bixbyite In<sub>2</sub>O<sub>3</sub> [Ia-3], point defect Be<sub>In</sub>, charge 0, spin 1/2, on the In site with 6 O at a mean 2.19 Å, about C1 symmetry, nucleus: In with 6 O at 2.09 to 2.21 Å, 2.18 Å from the atom with the most spin | HSE06 (remark: a lower, rearranged state exists; the isotropic part lacks core polarization) | ¹¹⁵In isotropic hyperfine constant -107 MHz | axial hyperfine parameter b for indium-115 (with A∥ = a + 2b) -3.34 MHz